| crystal | symmetry | functional | result |
|---|---|---|---|
| hexagonal ordered Sc1.5In0.5N | P63/mmc, #194 | DFT-r2SCAN | density ρ 5.08 g/cm3; energy relative to competing phases 6 meV per atom; atomization energy per atom 5.65 eV atom⁻¹; DOS at the Fermi level 0.34 per eV per atom |
| monoclinic K8Pb3ZnCl16 | C2/m, #12 | r2SCAN+rVV10 | modulus of rigidity 10 GPa; Young's modulus of elasticity 25 GPa |